Calculated properties

hexagonal tantalum nitride (TaN) in No. 189, vacancy-assisted Cu migration, Ta-site substitutional–vacancy pair, vacancy also on the Ta site
functional: RPBE on r²SCAN geometries
remark: not checked against measurements; activation energies built on it missed their lab check
Em along [001]: 3.23 eV
upper bound on Em for in-plane migration in (001): 3.69 eV
upper bound on the barrier to 3D long-range migration, Em: 4.13 eV
E_saddle,max (solute hops) − E_min (solute–vacancy pair): 0.60 eV